Calculated properties

| formula | symmetry | system | method | volume [Å³/atom] |
|---|---|---|---|---|
| WMo | R-3m | at 6 GPa | PBE | 16.0 |